Computed values

According to PBEsol on r²SCAN geometries, vacancy-mediated Pd diffusion in Ti2N [No. 136] (replacing titanium, with a titanium-site vacancy as its partner) (remark: not checked against measurements; activation energies built on it missed their lab check) has a migration barrier in all three dimensions of 2.32 eV and an energy of the highest solute–vacancy exchange transition state above the lowest-energy solute–vacancy pair of 1.24 eV. At the HISS level, Ge on Si's site near the interface of SiO2 on Si0.75Ge0.25(110) strained to Si (5.0 Å into the amorphous SiO2 from interface 1, at a site bonded to 4 O, Fermi level at the VBM of Si0.75Ge0.25, against Ge and Si) (remark: one site in one model; not checked against measurements) shows a formation energy (q = 0) of 3.96 eV. According to HSE06 hybrid DFT, a Ti-for-Ge substitution in quartz-type GeO2 (ground-state configuration in each charge state) (remark: not checked against measurements) has a relaxation volume in charge state 0 of 11.4 Å³, a dE_f/dε for biaxial strain in the (001) plane, tension positive, q = 0 of -42 meV/%, a strain derivative of the defect formation energy for uniaxial stress along [100] (tensile strain positive), charge state 0, minimum over defect orientations of -24 meV/% and a maximum ∂E_form/∂ε over orientations, uniaxial tension along [100] with lateral relaxation, charge state 0 of 0 meV/%. At the r²SCAN+rVV10 level, a wurtzite AlN(0001) capacitor with shorted MoSi2(110) electrodes (8 cation planes thick, tetragonal MoSi2 strained to fit the film, abrupt single-domain model, polarized from bottom to top, with one N vacancy in the outermost layer at the bottom interface, one per 75 Å², neutral cell) (remark: not checked against measurements; an electrode reconstructed) shows a distance of the closest silicon atom from the vacancy site in the optimised geometry of 1.58 Å, a distance of the closest nitrogen atom from the vacancy site in the optimised geometry of 2.84 Å and a distance of the closest aluminum atom from the vacancy site in the optimised geometry of 1.86 Å. At the transition-state theory on r²SCAN+rVV10 level, the reaction Sb(CH3)3(g) → Sb(CH3)2* + CH3* (dissociative adsorption; Sb(CH3)2 goes to the As atom and CH3 to the In atom) at two bonded surface atoms (bare In and bare As) on clean InAs (110) (1.57 nm² simulation cell) (remark: this method missed its lab check on barriers; a higher saddle may lie on the way) shows a base-10 logarithm of the per-site rate (s⁻¹, per free site) of barrier crossing from the gas at 1 Torr and 400 °C of -6.8, a base-10 logarithm of the per-site rate (s⁻¹, per free site) of barrier crossing from the gas at 1 Torr and 550 °C of -5.4, a base-10 logarithm of the per-site rate (s⁻¹, per free site) of barrier crossing from the gas at 1 Torr and 700 °C of -4.3, a base-10 logarithm of the rate constant (s⁻¹) at 400 °C, with the adsorbed state as the initial state of -1.7, a base-10 logarithm of the rate constant (s⁻¹) at 550 °C, with the adsorbed state as the initial state of 0.9 and a base-10 logarithm of the rate constant (s⁻¹) at 700 °C, with the adsorbed state as the initial state of 2.7. According to HSE06-D3//r²SCAN+rVV10, HNEtMe adsorbed on Si(111), with one H on each top Si atom (coverage 0.87 per nm², intact) (remark: not checked against measurements) has a binding energy to the surface (negative if bound) of -0.33 eV. According to HSE06 hybrid DFT, Be on C's site in Si2CN4 [Aea2] (remark: this charge state isn't settled) has a r_min(Be–N), charge state q = +4 of 1.74 Å, a Be dopant offset from the lattice site at q = +4 of 3.54 Å, a r_min(Be–N), charge state q = +3 of 1.69 Å, a Be dopant offset from the lattice site at q = +3 of 3.07 Å, a r_min(Be–N), charge state q = 0 of 1.47 Å and a Be dopant offset from the lattice site at q = 0 of 0.39 Å. According to transition-state theory with Eckart tunneling on ωB97M-V//ωB97X-D3(BJ), the gas-phase reaction Cu(acac)2 + SiHCl3 → Cu(SiCl3)(acac) + Hacac (Hacac: acetylacetone (enol), acac: acetylacetonate) (remark: not checked against measurements) has a log₁₀[k∞(100 °C)/(cm³ molec⁻¹ s⁻¹)] of -33.2, a log₁₀[k∞(200 °C)/(cm³ molec⁻¹ s⁻¹)] of -29.4, a log₁₀[k∞(300 °C)/(cm³ molec⁻¹ s⁻¹)] of -26.9 and a log₁₀[k∞(400 °C)/(cm³ molec⁻¹ s⁻¹)] of -25.1.